Simulation summary

Ga3AsSb2 [I-4m2], (100) surface, 8.4 Å film by AM05 => ionization potential (IP) 4.42 eV
S3SeSn4 [Pm], atomically thin sheet, 1L nanosheet by rev-vdW-DF2 (remark: doubtful) => ionization potential (IP) 4.48 eV
AlGaInN3 [Cm], (010)-oriented surface, 9.8 Å thick film by PBEsol => ionization potential (IP) 5.34 eV
BiSbSe3 [R3m], atomically thin sheet, 1L nanosheet by PBE+D3 (remark: doubtful) => ionization potential (IP) 5.61 eV
MoSeTe [Cm], atomically thin sheet, 1L nanosheet by PBE+D3(BJ) => ionization potential (IP) 4.96 eV
Cd2SSe [P3m1], (11-20)-oriented surface, 6.4 Å thick film by HSE06@PBE => ionization potential (IP) 6.56 eV
CuI (copper(I) iodide) [P3m1], atomically thin sheet, 3-layer-thick film by LDA => ionization potential (IP) 4.80 eV [measured: CuI (F-43m): ionisation energy = 6 eV (photoemission threshold)]
Sn2SSe3 [P21/m], sheet, 1 layer by PBEsol+D3(BJ) (remark: doubtful) => ionization potential (IP) 6.17 eV
InAs (indium arsenide), slab cut parallel to the (110) plane, approx. thickness 9 Å, Sb instead of the outermost As by PBEsol => ionization potential (IP) 4.47 eV
C4GeSi3Sn2 [P3m1], (11-20)-oriented surface, 6.9 Å thick film by r2SCAN => ionization potential (IP) 4.50 eV
InTe (indium monotelluride) [P-6m2], atomically thin sheet, 3-layer-thick film by PBE+D3(BJ) => ionization potential (IP) 4.82 eV
SSeW [Cm], atomically thin sheet, 1L nanosheet by PBE+D3(BJ) (remark: doubtful) => ionization potential (IP) 5.77 eV